HSE06+D3 run on SbPOF8 (P2_1/c, no. 14) finished: cell volume per atom = 15 A^3/atom
r2SCAN run on LiGdS2 (R-3m, no. 166) finished: maximum atomic magnetic moment μ_max = 6.96 μB, μ_0M_s = 0.00 T, energy gain of the FM state over the most stable alternative spin configuration = -2 meV per magnetic atom
r2SCAN run on ScInTe3 (Pnma, no. 62) finished: calculated min. direct gap = 1.18 eV
HSE06 run on SrYAgS3 (C2/m, no. 12) finished: calculated electronic band gap = 1.7 eV
Boltzmann equation in r2SCAN run on CuGaGeTe4 (I-4, no. 82) finished: fraction of the phonon thermal conductivity carried by interband tunneling at 300 K (r2SCAN BTE) = 0.89 %, ratio of maximum to minimum directional lattice thermal conductivity at 300 K from the Boltzmann transport equation with the r2SCAN functional = 1.01, lattice thermal conductivity along the least conductive direction at 300 K (BTE, r2SCAN) = 4.91 W/(m K), mean ratio of phonon line width to phonon frequency at 300 K (DFT-BTE, r2SCAN) = 1.37 %, orientation-averaged phonon thermal conductivity at 300 K from r²SCAN Boltzmann transport calculations = 4.94 W/(m K)
r2SCAN run on Sc3BO6 (Pnma, no. 62) finished: density = 3.70 g cm⁻³, energy above the convex hull of competing phases = 32 meV atom⁻¹, atomization energy per atom = 7.06 eV/atom
r2SCAN+rVV10 run on Hg2ZnS3 (Imm2), (010) surface finished: γ_surf = 0.4 J m-2
Boltzmann equation in PET-MAD, on a structure that the potential relaxed and DFT didn't run on Ba2GeSe (Cmcm, no. 63), temperature: 300 (remark: without scattering by electrons; metallic, and in good metals electrons carry most of the heat; the lattice part leaves out scattering by electrons, so may be too high) finished: Tr(κL)/3 at 300 K (BTE, ML interatomic potential) = 2.83 W/(m K), κph at 300 K along the most thermally conductive direction, from the BTE using a machine learning potential (MLP) = 3.58 W/(m K), Boltzmann-transport lattice thermal conductivity κl along the poorest-conducting direction at 300 K from a machine-learned force field = 1.63 W/(m K), max/min LTC anisotropy at 300 K (MLIP-BTE) = 2.20, MLIP-BTE average κ_lat at 300 K with no isotope scattering = 2.87 W/(m K), κph(300 K) along a from Boltzmann transport with a machine-learned force field = 3.58 W/(m K)
PBEsol run on LaNi4P3 (P4/mmm, no. 123) finished: formation energy from the elements = -0.8 eV/atom
r2SCAN+rVV10 run on BiInTe (Pnma) finished: lattice thermal conductivity along the a axis at 300 K from the Boltzmann transport equation with r2SCAN = 1.86 W/(m K), lattice thermal cond. κ_latt ∥ b (T = 300 K, r2SCAN, Boltzmann eq.) = 4.19 W/(m K), c-axis lattice thermal conductivity at 300 K from the Boltzmann transport equation with r2SCAN = 1.15 W/(m K), Λ50 at 300 K (phonon BTE, r2SCAN) = 49.2 nm, isotopically pure average lattice thermal conductivity at 300 K (r2SCAN, BTE) = 2.41 W/(m K), four-phonon scattering fraction for heat-carrying modes at 300 K from the Boltzmann transport equation with r2SCAN = 11.1 %
r2SCAN run on MgHg2CdS4 (I-42m, no. 121) finished: Debye-averaged speed of sound = 1.92 km/s, highest acoustic velocity v_max over all propagation directions = 4.08 km/s, minimum acoustic velocity v_min over all propagation directions = 1.27 km/s, longitudinal acoustic impedance of the polycrystalline aggregate = 21.2 MRayl, Cahill minimum thermal conductivity κ_min at 300 K = 0.45 W/(m K)
r2SCAN+rVV10 run on Ba3Bi2NbO9 (C2/m) finished: density = 7.42 g cm⁻³, energy above the convex hull of competing phases = 10 meV atom⁻¹, atomization energy per atom = 5.48 eV/atom
Boltzmann equation in r2SCAN+U run on CaMn2SnO6 (P21), temperature: 300 finished: mean relative phonon linewidth at 300 K (BTE, r2SCAN+U) = 2.20 %, off-diagonal share of the phonon thermal conductivity at 300 K in an r2SCAN+U BTE calculation = 14.00 %
r2SCAN+U run on SrCaNi(PO4)2 (P-1, no. 2) finished: compression modulus = 86 GPa
Boltzmann equation in the hybrid HSE06, with Cu's mass set to 109 run on TmCuTe2 (R-3m, no. 166), temperature: 300, grain: 20, mass of: Cu, mass: 109.0 finished: wave-like tunneling fraction of κL at 300 K from the HSE06 Boltzmann transport equation with one element's atomic mass altered = 4.00 %, relative contribution of four-phonon processes to the scattering of heat-carrying modes at 300 K, from the HSE06 Boltzmann transport equation with the atomic mass of one element modified = 25.0 %, 50% heat accumulation mean free path Λ50 at 300 K from the Boltzmann transport equation (HSE06, mass substitution on one element) = 35.5 nm, HSE06 phonon BTE thermal conductivity in the a direction at 300 K with a modified mass for one atomic species = 1.88 W/(m K), lattice thermal conductivity along the b axis at 300 K from the Boltzmann transport equation in HSE06 with the atomic mass of one element changed = 1.88 W/(m K), HSE06 phonon thermal conductivity in the c direction at 300 K from the Boltzmann transport equation with the mass of one atomic species changed = 2.28 W/(m K)
HSEsol run on BaAg4Te3 (Cmcm, no. 63) finished: calculated electronic band gap = 0.8 eV